Computed values

We ran PET-OMat-S (machine-learned potential) on tetragonal platinum palladium silver silicide (PtPdAgSi) (space group No. 99) and found that its modulus of rigidity (Hill average) is 33.87 GPa, its modulus of elasticity (Hill average) is 93.96 GPa, its C11 is 192.4 GPa, its C12 is 122.8 GPa, its C13 is 115.3 GPa and its C33 is 164.6 GPa.
We ran SevenNet-l3i5 (machine-learned potential) on monoclinic SnMgCu2S2Se2 (space group No. 5) and found that its modulus of rigidity (Hill average) is 17.93 GPa, its modulus of elasticity (Hill average) is 48.83 GPa, its polycrystalline Poisson's ratio ν (Hill average) is 0.361, its longitudinal acoustic velocity (polycrystalline average) is 4.304 km s⁻¹, its isotropic aggregate VS is 2.004 km s⁻¹ and its Debye temperature from elastic constants is 236.7 K.